Formula & Symmetry & Case & Theory & Remark & Result & observed \\
\hline
ZrTiBr2 & P3m1 & - & PBE+D3(BJ) & - & DOS near E$_F$ (about ±0.2 eV) 0.603 states/eV per atom; Fermi-surface average of v$_F$ 1.837 10⁵ m/s & - \\
Li$_3$Mo$_2$AlO$_6$ & C2/m & - & GGA-PBE & doubtful: it includes the strain energy of another functional's geometry & formation energy -2.15 eV atom⁻¹ & - \\
LiLa$_5$Si$_4$ & Amm2 & - & MACE-MPA-0 (machine-learned potential) & doubtful: the cell and its end members may not have kept one structure & energy of mixing ΔE$_{mix}$ (reference states: La$_3$Si$_2$ and Li$_3$Si$_2$, both in space group P4/mbm) 27.72 meV atom⁻¹ & - \\
Al2O3 & R3m & (11-20) surface, 9.1 Å film & HSE06@PBE & - & EA 3.06 eV & Al2O3 (phase not stated): electron affinity = 1.92 eV \\